{"formula": "(100) LaSnSe surface", "sg": "P4/nmm", "case": "12.5 Å thin film", "xc": "HSE12", "work function [eV]": 3.89}
{"formula": "MnNi3S4", "sg": "P-43m", "case": "As substituting for S, 1 in 16", "xc": "r2SCAN", "density of states within about 0.4 eV of the Fermi level [states/eV per atom]": 0.587}
{"formula": "Li2BeSiTe4", "sg": "I-4", "case": "Na(Li) center (site 1 of 2), on 1 of 8 sublattice sites", "xc": "r2SCAN", "lattice constant a [Å]": 6.405, "lattice constant c [Å]": 10.96, "mean distance from the doped site to its 4 nearest neighbours [Å]": 2.917, "change in volume per atom [%]": 2.017}
{"formula": "(10-10) V2W surface", "sg": "P-3m1", "case": "3.7 Å thin film", "xc": "HSE06", "density of states within about 0.2 eV of the Fermi level [states/eV per atom]": 0.701}
{"formula": "(110) TiAu3Zn2 surface", "sg": "P4/mmm", "case": "4.3 Å thin film", "xc": "PBEsol+SOC", "work function [eV]": 4.47}
{"formula": "(100) Al2SSe2 surface", "sg": "Imm2", "case": "11.4 Å thin film", "xc": "HSE06", "surface energy [J/m2]": 0.44}
{"formula": "La3Bi2Te", "sg": "P-3m1", "xc": "MACE-MPA-0 (machine-learned potential)", "shear modulus (Hill average) [GPa]": 25.94, "Young's modulus (Hill average) [GPa]": 65.90, "elastic constant C11 [GPa]": 82.85, "elastic constant C12 [GPa]": 26.90, "elastic constant C13 [GPa]": 37.01, "elastic constant C33 [GPa]": 63.75}
{"formula": "(10-10) Al3As2Sb surface", "sg": "P63mc", "case": "7.1 Å thin film", "xc": "HLE16", "electron affinity [eV]": 4.45}
{"formula": "SrPdTe", "sg": "P-6m2", "case": "(11-20) surface, 4.6 Å film", "xc": "PBEsol", "electron affinity [eV]": 2.78}
{"formula": "Rh2P2SeS", "sg": "P21", "xc": "mBJ", "remark": "doubtful", "mean electron mass [m_e]": 1.37}
{"formula": "(100) CsAlCl4 surface", "sg": "Pnma", "case": "17.5 Å thin film", "xc": "HSE06", "ionization energy [eV]": 7.98}
{"formula": "(10-10) Al3PAs2 surface", "sg": "P63mc", "case": "6.9 Å thin film", "xc": "HSEsol", "electron affinity [eV]": 3.69}